First-principles data

Ru4IrNiAl4 (P4mm), neutral Ir vacancy, 40-atom cell, from the pure elements by DFT-HSE06 (remark: doubtful: it includes the strain energy of another functional's geometry) => formation energy 1.71 eV
rhombohedral SnPd$_{2}$Ti$_{2}$(0001) surface (R-3m), t$_{film}$ = 9.5 Å by DFT-r2SCAN => mean distance to the nearest neighbour 2.651 Å, distance between the film's outermost nuclei 7.833 Å, shortest distance between two atoms 2.567 Å